Formula	Symmetry	Case	Theory	Result
Pd3H2	No. 164	element: H	r²SCAN	average binding energy of the H atoms 0.15 eV/atom; ΔV/V_0 on H insertion (V_0 = volume of the H-free host) 10.7 %; energy above competing phases after complete H removal 1 meV per atom; unsigned volumetric swelling due to its hydrogen content 10.7 %; average binding energy per H atom 0.15 eV
Ca2SnI6	No. 164	-	r2SCAN+rVV10	density ρ 4.39 g cm⁻³; E_compound − E_competing phases 1 meV per atom; cohesive energy 3.25 eV/atom
As2O	Pmmn	-	r2SCAN+rVV10	V/N 20.9 Å^3/atom
Li2MnSiO4	Pmn21	-	r²SCAN	E_form -2.55 eV/atom